Simulation summary

HfAlS2 (R-3m, rhombohedral) by DFT-r2SCAN -> calculated density 5.370 g/cm3, ⟨dNN⟩ 2.499 angstrom, cell length a 3.452 angstrom, cell parameter along the c axis 24.23 angstrom, mean Al-site bond distance (CN = 2) 2.491 angstrom
WN (tungsten mononitride) (P63/mmc, hexagonal) by DFT-r2SCAN -> calculated density 16.21 g/cm3, ⟨dNN⟩ 2.188 angstrom, cell length a 2.820 angstrom, cell parameter along the c axis 11.78 angstrom, mean W-site bond distance (CN = 6) 2.195 angstrom [experimental value: WN (phase not stated): density = 15940 kg/m³]